Formula  Space group  System  Method  Remark  Result
Lu2NiSn6  Cmmm  r2SCAN structure, axes a < c < b  LAK  -  ballistic conductance per area (across the (111) plane) 0.446 ×10¹⁵ S/m²
InNi2Zr2  P4/mbm, #127  r2SCAN-optimized geometry  LAK  -  ballistic conductance per area (across the (001) plane) 0.744 ×10¹⁵ S/m²; ballistic conductance per area (across the (100) plane) 0.309 ×10¹⁵ S/m²; ballistic conductance per area (across the (110) plane) 0.288 ×10¹⁵ S/m²; ballistic conductance per area (across the (101) plane) 0.687 ×10¹⁵ S/m²; ballistic conductance per area (across the (111) plane) 0.647 ×10¹⁵ S/m²
cubic PSn  -  -  TASK  not checked against measurements  ballistic conductance per area (across the (001) plane) 0.714 ×10¹⁵ S/m²; ballistic conductance per area (across the (110) plane) 0.817 ×10¹⁵ S/m²; ballistic conductance per area (across the (111) plane) 0.860 ×10¹⁵ S/m²; ballistic conductance per area (mean over all planes) 0.804 ×10¹⁵ S/m²
ZrGa2  Cmmm  r2SCAN structure, axes a < c < b  LAK  -  ballistic conductance per area (across the (111) plane) 0.421 ×10¹⁵ S/m²
ScOsB2  Pnma  r2SCAN structure, axes b < a < c  LAK  -  ballistic conductance per area (across the (111) plane) 0.235 ×10¹⁵ S/m²
LaAg2  Imma  r2SCAN structure, axes a < b < c  HSE06  -  ballistic conductance per area (across the (111) plane) 0.510 ×10¹⁵ S/m²
In3La  Pm-3m, #221  r2SCAN-optimized geometry  r2SCAN  -  ballistic conductance per area (across the (001) plane) 0.605 ×10¹⁵ S/m²; ballistic conductance per area (across the (110) plane) 0.609 ×10¹⁵ S/m²; ballistic conductance per area (across the (111) plane) 0.596 ×10¹⁵ S/m²
AlYZn  P63/mmc, #194  r2SCAN-optimized geometry  HSE06  -  ballistic conductance per area (across the (0001) plane) 0.327 ×10¹⁵ S/m²; ballistic conductance per area (across the (10-10) plane) 0.457 ×10¹⁵ S/m²; ballistic conductance per area (across the (11-20) plane) 0.474 ×10¹⁵ S/m²; ballistic conductance per area (across the (10-11) plane) 0.458 ×10¹⁵ S/m²
GePdY  Imm2, #44  at the r2SCAN equilibrium geometry, lattice constants ordered a < c < b  HSE06  -  ballistic conductance per area (across the (111) plane) 0.368 ×10¹⁵ S/m²
CuGeZr  Pnma, #62  after r2SCAN structural relaxation, unit cell with b < a < c  r2SCAN  -  ballistic conductance per area (across the (111) plane) 0.359 ×10¹⁵ S/m²
GaPdSc  Pnma, #62  after r2SCAN structural relaxation, unit cell with b < a < c  r2SCAN  -  ballistic conductance per area (across the (111) plane) 0.593 ×10¹⁵ S/m²
HfCuSi  Pnma  r2SCAN structure, axes b < a < c  PBEsol  -  ballistic conductance per area (across the (111) plane) 0.395 ×10¹⁵ S/m²
BaGe3Pd  I4mm, #107  r2SCAN-optimized geometry  LAK  -  ballistic conductance per area (across the (001) plane) 0.364 ×10¹⁵ S/m²; ballistic conductance per area (across the (100) plane) 0.502 ×10¹⁵ S/m²; ballistic conductance per area (across the (110) plane) 0.499 ×10¹⁵ S/m²; ballistic conductance per area (across the (101) plane) 0.490 ×10¹⁵ S/m²; ballistic conductance per area (across the (111) plane) 0.492 ×10¹⁵ S/m²
AuGeLi2  F-43m, #216  r2SCAN-optimized geometry  LAK  -  ballistic conductance per area (across the (001) plane) 0.682 ×10¹⁵ S/m²; ballistic conductance per area (across the (110) plane) 0.678 ×10¹⁵ S/m²; ballistic conductance per area (across the (111) plane) 0.692 ×10¹⁵ S/m²
LuRuB4  Pbam  r2SCAN structure, axes c < a < b  PBEsol  -  ballistic conductance per area (across the (001) plane) 0.247 ×10¹⁵ S/m²; ballistic conductance per area (across the (100) plane) 0.293 ×10¹⁵ S/m²; ballistic conductance per area (across the (010) plane) 0.286 ×10¹⁵ S/m²; ballistic conductance per area (across the (110) plane) 0.295 ×10¹⁵ S/m²; ballistic conductance per area (across the (101) plane) 0.270 ×10¹⁵ S/m²; ballistic conductance per area (across the (011) plane) 0.255 ×10¹⁵ S/m²
CaGe2Pt2  P4/nmm, #129  -  PBEsol  not checked against measurements; the lattice has imaginary phonons at 295 K in one or more functionals  ballistic conductance per area (across the (001) plane) 0.196 ×10¹⁵ S/m²; ballistic conductance per area (across the (100) plane) 0.709 ×10¹⁵ S/m²; ballistic conductance per area (across the (110) plane) 0.704 ×10¹⁵ S/m²; ballistic conductance per area (across the (101) plane) 0.661 ×10¹⁵ S/m²; ballistic conductance per area (across the (111) plane) 0.677 ×10¹⁵ S/m²; ballistic conductance per area (mean over all planes) 0.574 ×10¹⁵ S/m²
ε1-Cu3Ge  Pmmn  r2SCAN structure, axes a < c < b  PBEsol  -  ballistic conductance per area (across the (001) plane) 0.690 ×10¹⁵ S/m²; ballistic conductance per area (across the (100) plane) 0.817 ×10¹⁵ S/m²; ballistic conductance per area (across the (010) plane) 0.808 ×10¹⁵ S/m²; ballistic conductance per area (across the (110) plane) 0.838 ×10¹⁵ S/m²; ballistic conductance per area (across the (101) plane) 0.787 ×10¹⁵ S/m²; ballistic conductance per area (across the (011) plane) 0.739 ×10¹⁵ S/m²
AsLuPt  P63/mmc, #194  r2SCAN-optimized geometry  r2SCAN with spin–orbit coupling  -  ballistic conductance per area (across the (0001) plane) 0.344 ×10¹⁵ S/m²; ballistic conductance per area (across the (10-10) plane) 0.184 ×10¹⁵ S/m²; ballistic conductance per area (across the (11-20) plane) 0.178 ×10¹⁵ S/m²; ballistic conductance per area (across the (10-11) plane) 0.212 ×10¹⁵ S/m²
AgSr  Pnma, #62  r2SCAN-relaxed structure, b < c < a  HSE06  -  ballistic conductance per area (across the (001) plane) 0.283 ×10¹⁵ S/m²; ballistic conductance per area (across the (100) plane) 0.338 ×10¹⁵ S/m²; ballistic conductance per area (across the (010) plane) 0.379 ×10¹⁵ S/m²; ballistic conductance per area (across the (110) plane) 0.402 ×10¹⁵ S/m²; ballistic conductance per area (across the (101) plane) 0.290 ×10¹⁵ S/m²; ballistic conductance per area (across the (011) plane) 0.358 ×10¹⁵ S/m²
Ga2LiRu  Fm-3m, #225  -  HSE06  not checked against measurements  ballistic conductance per area (across the (001) plane) 0.865 ×10¹⁵ S/m²; ballistic conductance per area (across the (110) plane) 0.858 ×10¹⁵ S/m²; ballistic conductance per area (across the (111) plane) 0.851 ×10¹⁵ S/m²; ballistic conductance per area (mean over all planes) 0.860 ×10¹⁵ S/m²
Co2HfSi2  I4/mmm, #139  r2SCAN-optimized geometry  PBEsol  -  ballistic conductance per area (across the (001) plane) 0.778 ×10¹⁵ S/m²; ballistic conductance per area (across the (100) plane) 0.521 ×10¹⁵ S/m²; ballistic conductance per area (across the (110) plane) 0.502 ×10¹⁵ S/m²; ballistic conductance per area (across the (101) plane) 0.559 ×10¹⁵ S/m²; ballistic conductance per area (across the (111) plane) 0.530 ×10¹⁵ S/m²
Heusler AlPd2Zr  -  r2SCAN-optimized geometry  PBEsol  the lattice has imaginary phonons at 295 K in one or more functionals  ballistic conductance per area (across the (001) plane) 0.610 ×10¹⁵ S/m²; ballistic conductance per area (across the (110) plane) 0.676 ×10¹⁵ S/m²; ballistic conductance per area (across the (111) plane) 0.729 ×10¹⁵ S/m²
MnP-type MoAs  Pnma  r2SCAN structure, axes b < a < c  r2SCAN with spin–orbit coupling  -  ballistic conductance per area (across the (111) plane) 0.404 ×10¹⁵ S/m²
AgLi  I41/amd, #141  r2SCAN-optimized geometry  PBEsol  the lattice has imaginary phonons at 295 K in one or more functionals  ballistic conductance per area (across the (001) plane) 0.714 ×10¹⁵ S/m²; ballistic conductance per area (across the (100) plane) 0.673 ×10¹⁵ S/m²; ballistic conductance per area (across the (110) plane) 0.720 ×10¹⁵ S/m²; ballistic conductance per area (across the (101) plane) 0.703 ×10¹⁵ S/m²; ballistic conductance per area (across the (111) plane) 0.690 ×10¹⁵ S/m²
Cd3In  Pm-3m, #221  -  TASK  not checked against measurements; the lattice has imaginary phonons at 295 K in one or more functionals  ballistic conductance per area (across the (001) plane) 0.881 ×10¹⁵ S/m²; ballistic conductance per area (across the (110) plane) 0.876 ×10¹⁵ S/m²; ballistic conductance per area (across the (111) plane) 0.865 ×10¹⁵ S/m²; ballistic conductance per area (mean over all planes) 0.873 ×10¹⁵ S/m²
Al2BaSi2  Cmcm, #63  at the r2SCAN equilibrium geometry, lattice constants ordered a < c < b  r2SCAN with spin–orbit coupling  -  ballistic conductance per area (across the (111) plane) 0.145 ×10¹⁵ S/m²
Al5Br2La4  Cmmm, #65  at the r2SCAN equilibrium geometry, lattice constants ordered c < a < b  LAK  -  ballistic conductance per area (across the (111) plane) 0.176 ×10¹⁵ S/m²
Zr2CuSi4  Cmcm  r2SCAN structure, axes c < a < b  PBEsol  -  ballistic conductance per area (across the (001) plane) 0.354 ×10¹⁵ S/m²; ballistic conductance per area (across the (100) plane) 0.397 ×10¹⁵ S/m²; ballistic conductance per area (across the (010) plane) 0.168 ×10¹⁵ S/m²; ballistic conductance per area (across the (110) plane) 0.397 ×10¹⁵ S/m²; ballistic conductance per area (across the (101) plane) 0.334 ×10¹⁵ S/m²; ballistic conductance per area (across the (011) plane) 0.354 ×10¹⁵ S/m²
Ba3Pt4Al4  Cmcm  r2SCAN structure, axes b < a < c  LAK  -  ballistic conductance per area (across the (111) plane) 0.261 ×10¹⁵ S/m²
L12 Rh3Sc  -  r2SCAN-optimized geometry  PBEsol  -  ballistic conductance per area (across the (001) plane) 1.06 ×10¹⁵ S/m²; ballistic conductance per area (across the (110) plane) 1.02 ×10¹⁵ S/m²; ballistic conductance per area (across the (111) plane) 1.02 ×10¹⁵ S/m²
Te3Y  Cmcm, #63  at the r2SCAN equilibrium geometry, lattice constants ordered a < c < b  PBEsol  without dispersion, so weakly bound layers or chains may lie too far apart  ballistic conductance per area (across the (001) plane) 0.493 ×10¹⁵ S/m²; ballistic conductance per area (across the (100) plane) 0.493 ×10¹⁵ S/m²; ballistic conductance per area (across the (010) plane) 0.0218 ×10¹⁵ S/m²; ballistic conductance per area (across the (110) plane) 0.486 ×10¹⁵ S/m²; ballistic conductance per area (across the (101) plane) 0.415 ×10¹⁵ S/m²; ballistic conductance per area (across the (011) plane) 0.487 ×10¹⁵ S/m²
Ta3B2  P4/mbm  -  RPBE  not checked against measurements  ballistic conductance per area (across the (001) plane) 0.611 ×10¹⁵ S/m²; ballistic conductance per area (across the (100) plane) 0.451 ×10¹⁵ S/m²; ballistic conductance per area (across the (110) plane) 0.440 ×10¹⁵ S/m²; ballistic conductance per area (across the (101) plane) 0.562 ×10¹⁵ S/m²; ballistic conductance per area (across the (111) plane) 0.534 ×10¹⁵ S/m²; ballistic conductance per area (mean over all planes) 0.493 ×10¹⁵ S/m²